Computed values

[DFT (r2SCAN)] O4SiZn2 phase II: specific heat at constant volume at 298 K = 0.549 J/g·K
[HSE06 + spin-orbit coupling] θ-NTa, CB electrons: max. power factor/τ (T = 300 K) = 8.8 ×10¹⁰ W/(m K² s), max. power factor/τ (T = 600 K) = 20 ×10¹⁰ W/(m K² s), max. power factor/τ (T = 900 K) = 32 ×10¹⁰ W/(m K² s)